DFT results

formula & space group & case & method & result \\
\hline
AuIn$_2$Sb$_2$ & P-1 & -0.75% (001) biaxial strain & PBEsol & d$_{max}$ from In to its first coordination shell 3.741 Å; out-of-plane strain normal to (001) 0.517 % \\
CuInBr4 & C2/m & at 1.5 GPa & PBE+D3(BJ) & d$_{max}$ from In to its first coordination shell 2.736 Å; volumetric strain -5.967 % \\
Al$_5$In$_3$P$_2$As$_2$Sb$_4$ & Cm & -0.8% (010) biaxial strain & PBEsol & d$_{max}$ from In to its first coordination shell 2.764 Å; out-of-plane strain normal to (010) 0.584 % \\
InGaAl2Sb4 & Cm & -1% uniaxial strain along [001] & PBEsol & d$_{max}$ from In to its first coordination shell 2.810 Å; mean lateral strain ε$_{lat}$ 0.272 % \\
ScInAlGaN$_4$ & Imma & - & PBEsol & d$_{max}$ from In to its first coordination shell 2.291 Å \\
YSc2In2N5 & Imm2 & +0.8% biaxial strain in the (001) plane & PBEsol & d$_{max}$ from In to its first coordination shell 2.391 Å; out-of-plane strain normal to (001) -0.468 % \\
InAlSe$_3$ & C2/m & ε_[100] = +1.5%, uniaxial & PBEsol & d$_{max}$ from In to its first coordination shell 2.702 Å; mean lateral strain ε$_{lat}$ -0.530 % \\
InGa$_6$AlN$_8$ & Pm & +0.5% (010) biaxial strain & PBEsol & d$_{max}$ from In to its first coordination shell 2.141 Å; out-of-plane strain normal to (010) -0.327 % \\